Simulation summary

crystal & space group & case & method & result & measured \\
\hline
SbTe2I & Pmma & (001) surface, 5.7 Å film & PET-MAD-S 1.6 (machine-learned potential) & γ_surf 0.29 J m⁻² & - \\
diamond cubic Si & Fd-3m, no. 227 & - & PET-MAD-S 1.6 (machine-learned potential) & shear modulus (VRH average) 56.00 GPa; Hill-averaged Young's modulus 138.2 GPa; elastic stiffness coefficient c11 141.3 GPa; elastic stiffness coefficient c12 59.34 GPa; elastic stiffness coefficient c44 69.02 GPa; Poisson's ratio (Voigt–Reuss–Hill average) 0.234 & shear modulus 66.5 GPa, Young's modulus 160 GPa (diamond), C11 165.7 GPa (single crystal, 298 K, adiabatic), C12 64 GPa (cubic, single crystal, 298 K), C44 80 GPa (single crystal, 300 K), Poisson's ratio 0.28 (cubic) \\